DFT results

transition-state theory on rev-vdW-DF2//r2SCAN+rVV10 predicts that the reaction O-H* + Zr(NMe2)4 → O-Zr(NMe2)3* + HNMe2 (Zr(NMe2)4 = tetrakis(dimethylamido)zirconium) on methylated amorphous SiO₂ with 2.8 Si-CH₃/nm² and 1.4 OH/nm² (model of SiOCH) (1.45 nm² cell, gas at 10 Pa) (remark: this method missed its lab check on sticking probabilities; an upper limit; no saddle was found; one patch of a glass that a learned potential made; the slab may have a lower form) has a log10 of the net turnover frequency in s⁻¹ at 150 °C, neglecting competing reactions of 4.2, a log10 of the net turnover frequency in s⁻¹ at 250 °C, neglecting competing reactions of 4.1, a log10 of the net turnover frequency in s⁻¹ at 350 °C, neglecting competing reactions of 4.1 and a log10 of the net turnover frequency in s⁻¹ at 450 °C, neglecting competing reactions of 4.1.